In2SbSe [#123] by r2SCAN+rVV10 → energy of formation -0.36 eV per atom
SiTeS [C2/m] by r2SCAN+rVV10 → energy of formation -0.38 eV per atom
Sc3Cu2Ga [#164] by r2SCAN+rVV10 → energy of formation -0.42 eV per atom
TiTa44B90 [C2/m] by r²SCAN → energy of formation -0.69 eV per atom
honeycomb lithium iridate by r²SCAN → energy of formation -1.56 eV per atom
Ga7BN8 [#8] by r2SCAN+rVV10 → energy of formation -0.67 eV per atom
ScMoO4 [#13] by r²SCAN → energy of formation -2.81 eV per atom
Sr3Pd2P3 [Cmcm] by r²SCAN → energy of formation -1.12 eV per atom
Ba6Al2O8(O2) [#87] by r²SCAN → energy of formation -2.84 eV per atom
Y3Zr2N4 [#164] by r2SCAN+rVV10 → energy of formation -1.80 eV per atom
HgInPSe [#160] by r2SCAN+rVV10 → energy of formation -0.31 eV per atom
Ag2GeTeS2 [#44] by r2SCAN+rVV10 → energy of formation -0.20 eV per atom
TiRu3O8 [#71] by r²SCAN → energy of formation -1.68 eV per atom
In8(BF6)(AsF6)7 [#148] by r²SCAN → energy of formation -2.21 eV per atom
Sr3Si2O7 [#139], non-spin-polarized by r²SCAN → energy of formation -3.04 eV per atom
Li2Ba3In5 [#127] by r²SCAN → energy of formation -0.49 eV per atom